Simulation summary

Crystal, Symmetry, Theory, Average volume per atom [Å3/atom]
Cs2Cd2S3, #12, r2SCAN+rVV10, 31
MnSnMoO6, #102, r2SCAN+U, 11
Sc4NiPt2Ag, R-3m, DFT (r2SCAN), 18
Ti11Ir4Zn9, Cmmm, DFT (r2SCAN), 16
Sc4C7, #14, DFT (r2SCAN), 12
Li5Ti2V5O12, P1, r2SCAN+U, 9
Y2GaSi3, #44, DFT (r2SCAN), 20
La2FeGa2Ge4, I4/mmm, DFT (r2SCAN), 20
K3IrO4, #139, DFT (r2SCAN), 18
FrTl5F6, #12, DFT (r2SCAN), 23
HfZrNb2Ge2, #107, DFT (r2SCAN), 18
Tl2MnSnSe4, #121, r2SCAN+rVV10, 27